| Formula | Symmetry | Functional | Volume [Å³/atom] |
|---|---|---|---|
| Pb$_{4}$Te$_{3}$Se | P2/c | r²SCAN+rVV10 | 32.8 |